Calculated properties

## thermal-mode ALD Mo on Mo(111) (precursor: Mo(C6H6)2, co-reactant: H2O), doses: 10 Pa for 2 s then 100 Pa for 10 s, with 5 s purges
a mean-field microkinetic model on optB88-vdW//rev-vdW-DF2 (worse than guessing on published processes) results
remark: this model missed its lab check; the model has no sink for the precursor's carbon, so any that stays limits growth; saturation is unsure, as dense layers rebuild the surface; self-limited growth
net Mo growth per cycle (400 °C): 1.7 atoms/nm²